DFT results

one-shot HSE06 on r2SCAN+rVV10 orbitals and geometries run on free-standing (110) film of 7 cation layers cut from zinc blende (F-43m) ZnO, indexed on a 4.5 × 4.5 × 4.5 Å cell, bare (remark: not checked against measurements; the k-mesh can miss a band edge) finished: mean IE of the two faces = 7.18 eV, electron affinity averaged over both surfaces = 4.44 eV, calculated energy band gap (counting any surface states) = 2.75 eV
HSE06 ΔSCF on r2SCAN+rVV10 geometries run on bare monoclinic HfO2(-111), surface Hf atom (bonded to 6 O, and to Br of the adsorbate; 1.1 Å below the adsorbate-free surface's top heavy atom) beside intact adsorbed HBr, coverage 0.76 per nm² (remark: its lab check passed, but had no case like this; its calibration, in a metal, may not carry over; at best metastable, as a reacted form is lower; less sure for a transition metal in a compound) finished: binding energy Eb of the hafnium 4f7/2 level with respect to the vacuum level of the surface without adsorbates (calibrated to one measured line) = 21.84 eV